Relaxed structures from a DFT study of C on Si's site near the interface of SiO2 on the polar faces of 4H-SiC (model 3)

They can include metastable forms and reference structures, such as a clean host or a free molecule. Learned potentials proposed many of the starting structures, and made any amorphous part.

A periodic cell (C183H16O124Si237, charge -1, net moment 1 μB), relaxed in HSE06:
560
Lattice="10.6704 11.089 0 -11.524 11.089 0 -0.2774 0.1456 26.3739" pbc="T T T"
C 4.123 4.501 0.593
C 3.279 7.497 0.624
C 3.684 15.592 0.647
C 2.847 18.573 0.609
C 1.952 2.186 0.748
C -0.973 3.019 0.735
C -5.586 9.638 0.7
C 5.5 9.658 0.685
C -3.494 11.875 0.691
C 7.601 11.887 0.664
C -6.496 12.614 0.706
C 4.593 12.621 0.722
C -1.395 14.103 0.746
C -4.386 14.853 0.689
C 6.689 14.851 0.703
C 0.032 0.057 0.752
C 1.154 5.226 0.752
C -1.804 5.971 0.799
C -4.79 6.707 0.79
C 6.311 6.718 0.767
C 0.335 8.176 0.805
C -2.583 8.979 0.825
C 8.508 8.975 0.827
C -8.689 10.414 0.836
C -0.39 11.147 0.766
C 1.527 13.277 0.768
C 0.724 16.314 0.767
C -2.229 17.059 0.812
C -0.096 19.264 0.804
C 2.406 10.418 0.85
Si -7.812 13.844 1.23
Si 0.722 3.502 1.34
Si -2.26 4.245 1.326
Si 2.867 5.744 1.269
Si -6.089 7.937 1.324
Si 5.013 7.953 1.312
Si -6.911 10.882 1.284
Si 4.18 10.893 1.298
Si -1.754 12.354 1.288
Si 9.337 12.358 1.276
Si -4.788 13.116 1.317
Si 6.303 13.117 1.323
Si 3.281 13.847 1.261
Si -2.675 15.333 1.334
Si -5.676 16.074 1.3
Si 5.41 16.072 1.331
Si 2.433 16.834 1.292
Si -0.107 6.46 1.374
Si -3.073 7.205 1.359
Si 2.026 8.667 1.394
Si -0.868 9.449 1.417
Si -3.92 10.18 1.381
Si 7.173 10.19 1.361
Si 0.298 14.591 1.354
Si -0.534 17.549 1.383
Si -3.497 18.295 1.364
Si 1.601 19.75 1.381
Si -1.3 20.538 1.413
Si -9.903 11.636 1.622
Si 1.194 11.639 1.637
C 0.744 3.501 3.231
C -2.247 4.239 3.221
C 2.885 5.732 3.179
C -3.082 7.217 3.242
C -6.091 7.941 3.216
C 5.011 7.948 3.206
C 7.165 10.167 3.238
C -6.931 10.888 3.2
C 4.165 10.892 3.21
C -1.796 12.367 3.21
C 9.299 12.368 3.201
C -4.799 13.111 3.204
C 6.297 13.11 3.211
C -7.804 13.853 3.159
C 3.292 13.853 3.185
C 0.319 14.591 3.244
C -2.67 15.327 3.225
C -5.667 16.072 3.191
C 5.428 16.07 3.217
C 2.454 16.824 3.2
C -3.51 18.307 3.243
C -0.1 6.461 3.256
C 2.038 8.67 3.275
C -0.921 9.428 3.293
C -3.931 10.162 3.25
C -0.526 17.553 3.264
C 1.611 19.759 3.268
C -1.349 20.519 3.29
C -9.912 11.635 3.412
C 1.186 11.636 3.426
Si 2.457 4.003 3.824
Si -3.524 5.476 3.845
Si 4.584 6.219 3.828
Si -5.225 11.387 3.848
Si -3.087 13.6 3.84
Si 8.009 13.6 3.84
Si -6.09 14.347 3.814
Si 5.007 14.345 3.832
Si 2.029 15.094 3.842
Si -3.95 16.566 3.839
Si 4.153 17.306 3.848
Si 0.308 1.795 3.904
Si -0.536 4.738 3.86
Si 1.609 6.946 3.871
Si -1.373 7.699 3.883
Si -4.376 8.432 3.856
Si 6.723 8.438 3.851
Si -7.357 9.171 3.867
Si 3.742 9.173 3.867
Si -2.219 10.654 3.878
Si 8.877 10.656 3.873
Si 5.873 11.388 3.852
Si -8.181 12.139 3.881
Si 2.915 12.14 3.897
Si -0.118 12.886 3.915
Si -0.96 15.829 3.868
Si 1.181 18.038 3.882
Si -1.799 18.789 3.884
Si 0.339 20.978 3.947
Si 0.765 9.89 3.953
C 2.461 4.002 5.725
C -3.521 5.476 5.739
C 4.587 6.22 5.722
C -4.378 8.428 5.746
C 6.723 8.433 5.742
C -5.225 11.384 5.739
C 5.874 11.385 5.745
C -3.088 13.603 5.735
C 8.009 13.602 5.737
C -6.083 14.347 5.712
C 5.015 14.345 5.729
C 2.035 15.092 5.742
C -3.946 16.567 5.731
C 4.159 17.307 5.74
C 0.318 1.789 5.783
C -0.527 4.741 5.752
C 1.61 6.953 5.76
C -1.379 7.698 5.77
C -7.359 9.175 5.76
C 3.74 9.177 5.758
C 0.759 9.905 5.822
C -2.23 10.65 5.766
C 8.868 10.651 5.765
C -8.196 12.135 5.766
C 2.902 12.137 5.78
C -0.107 12.881 5.791
C -0.951 15.832 5.758
C 1.185 18.044 5.771
C -1.803 18.788 5.772
C 0.334 20.993 5.819
Si -4.801 13.112 6.342
Si -5.657 16.075 6.339
Si 0.757 3.514 6.378
Si -2.234 4.243 6.357
Si 2.888 5.723 6.365
Si -0.097 6.466 6.383
Si -3.09 7.201 6.368
Si -6.084 7.937 6.375
Si 5.016 7.939 6.365
Si 2.041 8.672 6.406
Si -0.955 9.417 6.411
Si -3.942 10.15 6.368
Si 7.157 10.152 6.372
Si -6.927 10.895 6.38
Si 4.173 10.897 6.386
Si -9.913 11.644 6.401
Si 1.183 11.646 6.407
Si -1.812 12.376 6.383
Si 9.286 12.375 6.383
Si 6.297 13.112 6.355
Si -7.783 13.863 6.359
Si 3.315 13.865 6.377
Si 0.331 14.606 6.389
Si -2.66 15.335 6.353
Si 5.439 16.073 6.356
Si 2.461 16.812 6.383
Si -0.521 17.558 6.391
Si -3.515 18.292 6.364
Si 1.614 19.761 6.413
Si -1.38 20.508 6.412
C -2.225 4.247 8.236
C 2.885 5.725 8.25
C -3.085 7.203 8.248
C 5.013 7.937 8.249
C -4.802 13.108 8.221
C 6.296 13.109 8.237
C -7.79 13.86 8.236
C -2.649 15.339 8.23
C -5.657 16.075 8.22
C 5.437 16.073 8.241
C -3.507 18.295 8.244
C 0.761 3.513 8.264
C -0.091 6.476 8.268
C -6.088 7.934 8.261
C 2.037 8.679 8.289
C -0.953 9.422 8.297
C -3.941 10.14 8.252
C 7.159 10.143 8.257
C -6.935 10.892 8.259
C 4.165 10.895 8.264
C -9.918 11.645 8.294
C 1.179 11.647 8.297
C -1.807 12.371 8.254
C 9.291 12.371 8.258
C 3.308 13.863 8.256
C 0.337 14.605 8.275
C 2.458 16.815 8.271
C -0.514 17.568 8.278
C 1.61 19.767 8.3
C -1.377 20.512 8.301
Si -3.938 3.754 8.841
Si -4.364 14.842 8.819
Si -0.106 0.061 8.93
Si 2.042 2.285 8.91
Si -0.95 3.005 8.873
Si 4.158 4.487 8.863
Si 1.181 5.239 8.894
Si -1.799 5.978 8.872
Si -4.789 6.712 8.868
Si 6.311 6.714 8.853
Si 3.309 7.441 8.905
Si 0.331 8.198 8.933
Si -2.654 8.915 8.914
Si -5.652 9.657 8.88
Si 5.447 9.66 8.88
Si -8.639 10.405 8.916
Si 2.459 10.406 8.912
Si -0.534 11.149 8.925
Si -3.515 11.871 8.852
Si 7.584 11.873 8.864
Si -6.519 12.625 8.859
Si 4.578 12.627 8.877
Si 1.616 13.374 8.922
Si -1.375 14.093 8.869
Si 3.726 15.578 8.895
Si 0.755 16.331 8.914
Si -2.222 17.07 8.874
Si 2.88 18.529 8.925
Si -0.096 19.288 8.946
Si -3.078 20.007 8.917
C -3.932 3.756 10.704
C -4.781 6.715 10.742
C -3.52 11.856 10.719
C 7.579 11.861 10.735
C -6.527 12.622 10.737
C -1.373 14.082 10.743
C -4.355 14.841 10.677
C -7.369 15.573 10.743
C -5.202 17.806 10.725
C -0.113 0.071 10.839
C -0.948 2.995 10.751
C 1.177 5.243 10.782
C -1.783 5.981 10.751
C 3.301 7.437 10.805
C 0.337 8.213 10.844
C -2.643 8.903 10.821
C -5.655 9.649 10.761
C 5.443 9.654 10.762
C -8.643 10.413 10.809
C 2.455 10.414 10.801
C -0.54 11.157 10.83
C 4.567 12.627 10.759
C -9.477 13.383 10.816
C 1.619 13.383 10.827
C 3.717 15.579 10.787
C 0.75 16.337 10.809
C -2.202 17.075 10.754
C 2.87 18.525 10.831
C -3.067 19.997 10.827
C -0.09 19.305 10.863
Si -2.212 4.25 11.317
Si -5.224 4.987 11.307
Si -4.799 13.11 11.262
Si 6.296 13.112 11.285
Si -2.64 15.337 11.293
Si -5.643 16.073 11.271
Si 0.74 3.524 11.398
Si 2.883 5.696 11.422
Si -0.091 6.478 11.428
Si -3.075 7.158 11.427
Si -6.075 7.919 11.386
Si 5.024 7.92 11.368
Si -3.943 10.138 11.374
Si 7.155 10.14 11.381
Si -6.923 10.894 11.382
Si 4.169 10.894 11.392
Si -9.918 11.659 11.437
Si 1.178 11.655 11.435
Si -1.858 12.382 11.414
Si 9.242 12.387 11.431
Si -7.756 13.869 11.444
Si 0.311 14.612 11.406
Si -3.498 18.248 11.421
Si -9.048 8.704 11.491
Si 2.051 8.704 11.469
Si -0.948 9.439 11.495
Si 3.332 13.868 11.48
Si 2.444 16.796 11.479
Si -0.512 17.573 11.459
Si -1.375 20.533 11.512
C -2.178 4.264 13.145
C -5.242 4.993 13.12
C -4.804 13.088 13.067
C 6.289 13.09 13.093
C -2.612 15.349 13.111
C -5.657 16.076 13.078
C 5.03 7.883 13.235
C -3.957 10.111 13.245
C 0.713 3.538 13.275
C 2.884 5.667 13.34
C -0.066 6.494 13.325
C -3.068 7.11 13.349
C -6.069 7.885 13.256
C 7.14 10.113 13.251
C -6.9 10.891 13.263
C 4.184 10.886 13.274
C -9.919 11.699 13.321
C 1.172 11.69 13.315
C -1.918 12.394 13.332
C 0.278 14.623 13.28
C -3.493 18.198 13.338
C -9.015 8.738 13.424
C 2.08 8.729 13.397
C -0.946 9.465 13.441
C 9.187 12.402 13.36
C -7.716 13.875 13.412
C 2.434 16.777 13.434
C -0.487 17.591 13.375
C 3.364 13.872 13.466
C -1.369 20.562 13.47
Si 0.239 1.825 13.848
Si 4.638 6.135 13.808
Si 6.742 8.35 13.817
Si -4.355 8.354 13.829
Si -5.191 11.429 13.759
Si 5.893 11.422 13.769
Si -0.198 12.902 13.829
Si -3.24 13.75 13.833
Si -3.986 16.357 13.849
Si -2.816 2.663 13.861
Si -0.568 4.787 13.899
Si -3.561 5.271 13.876
Si 1.659 6.973 13.914
Si 3.855 9.156 13.948
Si -8.156 12.124 13.901
Si 2.922 12.108 13.94
Si -5.868 14.397 13.852
Si 5.221 14.396 13.889
Si -1.017 15.866 13.883
Si 4.204 17.233 13.866
Si 2.41 3.926 13.984
Si -1.373 7.691 13.981
Si -7.236 9.171 13.953
Si 0.792 9.999 14.046
Si -2.317 10.662 13.973
Si 8.773 10.669 13.996
Si 1.952 15.015 14.041
Si 1.222 18.103 14.037
Si -1.812 18.783 14
Si -10.29 10.012 14.062
C -3.935 3.739 15.1
C -4.363 14.825 15.068
O 4.863 5.903 15.41
O 6.717 8.221 15.436
O 6.01 11.629 15.381
O -5.044 11.659 15.371
O -0.397 13.024 15.428
O 0.088 1.964 15.459
O -0.804 4.925 15.547
O -6.25 5.942 15.473
O 1.812 7.021 15.517
H -1.372 7.663 15.461
O -4.388 8.246 15.451
O -8.085 11.939 15.521
O -1.355 15.971 15.506
H -1.84 18.757 15.48
O 2.115 3.656 15.614
O 4.242 9.108 15.572
O -6.858 9.154 15.579
O -2.627 10.662 15.605
O 8.447 10.679 15.624
O 2.953 11.888 15.557
O -10.087 10.28 15.704
O 0.938 10.261 15.683
O 1.587 14.758 15.662
O 1.337 18.322 15.67
H -3.937 3.732 16.184
H -4.363 14.819 16.152
Si -3.965 11.091 16.433
Si 1.072 2.719 16.493
Si -5.541 8.739 16.475
Si 5.562 8.696 16.465
Si 7.094 11.087 16.451
Si 0.536 13.781 16.508
Si -9.119 11.287 16.58
Si 1.877 11.269 16.61
Si 4.732 5.974 17.011
Si -0.468 5.017 17.138
Si 1.991 6.747 17.082
Si -1.05 16.028 17.097
Si 4.276 17.134 17.076
O -4.788 9.946 17.25
O 6.306 9.902 17.248
Si 1.422 17.876 17.229
O -9.796 12.584 17.299
O 1.207 12.572 17.295
O 3.197 5.727 17.399
O 5.235 7.457 17.45
O 0.179 3.582 17.518
O 0.624 6.107 17.549
O -5.889 7.538 17.489
O -3.567 12.252 17.46
O 7.453 12.276 17.454
O -0.475 14.571 17.491
O 0.133 17.009 17.476
O 2.733 16.996 17.475
O -5.962 15.895 17.726
O -8.387 10.564 17.808
O 5.07 15.96 17.805
O 2.303 8.062 17.869
O 2.513 10.521 17.852
O -2.226 16.648 18.032
O -1.652 5.514 18.126
O 1.377 18.956 18.433
Si 2.44 9.304 18.874
Si -3.883 12.732 18.948
Si 7.106 12.729 18.952
O -4.457 14.237 18.958
O 6.554 14.241 19.002
Si -5.773 15.149 19.141
Si 5.25 15.187 19.231
Si -8.521 10.559 19.423
O -1.039 18.779 19.45
O -7.044 14.233 19.546
Si -1.932 17.406 19.467
Si -1.417 6.208 19.6
O 3.849 9.16 19.632
O 6.05 11.711 19.629
O -0.486 7.554 19.749
O -4.968 11.767 19.678
O 3.975 14.36 19.678
Si 0.467 19.339 19.733
O -9.945 9.86 19.828
O 8.506 12.645 19.774
O -2.504 12.7 19.787
O 1.128 9.142 19.859
O -7.261 9.654 19.912
O -2.884 6.722 20.013
O -8.481 12.055 20.063
O -3.383 17.802 20.052
O 2.517 12.103 20.244
O -5.064 5.254 20.314
C 0.722 7.906 20.264
O -5.534 16.252 20.285
O -1.13 16.31 20.361
O -0.776 5.035 20.52
O -5.209 7.902 20.53
Si -7.683 13.308 20.721
Si -4.299 6.582 20.773
O 5.791 7.743 20.765
Si 3.343 13.268 20.797
Si -4.771 17.556 20.846
Si 4.597 8.815 21.008
Si -6.316 8.971 21.038
Si 5.718 11.65 21.229
O 0.917 18.777 21.195
Si -5.242 11.729 21.285
Si 8.551 12.606 21.381
Si -2.464 12.821 21.391
O 0.806 7.751 21.628
O 5.276 10.141 21.632
O -6.503 12.674 21.634
O -5.519 10.204 21.747
O 4.695 12.784 21.65
O -8.581 14.248 21.677
O -2.108 14.325 21.815
Si -1.137 15.613 21.817
O -1.759 2.991 21.911
O 7.142 12.043 21.944
O 2.662 14.261 21.926
Si -0.825 4.294 21.952
O -7.297 8.197 22.05
O 3.486 8.162 21.988
O 9.674 11.602 21.969
O -1.414 11.795 22.04
O -3.93 12.387 21.967
O 2.468 5.77 22.134
O 2.349 16.863 22.145
O -3.943 6.414 22.348
Si 2.034 18.426 22.319
Si 2.177 7.342 22.431
O 0.296 15.245 22.408
O -4.402 17.232 22.39
O 0.634 3.934 22.537
Si 2.219 4.249 22.625
Si 1.889 15.398 22.669
O -1.807 16.687 22.813
O -1.531 5.304 22.975
O -2.384 9.696 23.294
O -2.689 20.593 23.294
Si 9.501 10.975 23.436
Si -2.878 5.996 23.468
Si -1.61 11.107 23.472
Si -3.236 16.971 23.457
O 1.61 18.727 23.895
O 1.91 7.634 24.03
O -11.231 11.044 24.122
O -0.149 11.048 24.149
O 2.765 4.179 24.17
O -2.339 7.303 24.238
O 2.179 15.388 24.293
Si -3.001 8.735 24.433
O 8.55 11.807 24.435
O -3.012 18.268 24.369
Si -3.474 19.782 24.446
O 6.442 8.72 24.508
O -2.507 11.987 24.489
O -3.597 15.813 24.502
O -3.56 5.097 24.598
O -4.6 8.556 24.585
O -6.176 15.364 24.606
O -7.097 9.085 24.715
O 3.944 9.127 24.706
O -5.087 11.029 24.68
O 5.875 11.195 24.708
O -4.556 13.448 24.713
O 6.85 13.599 24.669
O 4.76 15.087 24.683
O 4.033 6.442 24.758
O 3.685 17.482 24.803
Si 3.932 4.856 25.091
Si -7.904 7.716 25.073
Si 3.147 7.764 25.106
Si -5.672 9.623 25.225
Si 5.356 9.733 25.196
Si -3.947 12.063 25.214
Si 7.151 12.11 25.175
Si -4.747 14.944 25.21
Si 6.274 14.977 25.227
Si 3.454 15.904 25.151
Si -10.708 11.488 25.57
Si 0.396 11.494 25.585
O 1.358 1.97 25.724
O 0.941 13.06 25.745
O -2.527 9.412 25.818
O 8.57 9.354 25.817
O -9.358 10.56 25.804
O 1.739 10.558 25.819
H -1.22 3.189 26.012
H 0.82 5.369 26.028
H 6.053 6.876 26.046
H -6.757 12.738 25.983
H 4.315 12.752 25.998
H -1.635 14.275 26.023
H 0.405 16.449 26.043
H -2.052 6.141 26.084
H -5.05 6.843 26.071
H 0.064 8.336 26.083
H -2.476 17.224 26.098
H -0.372 19.419 26.082
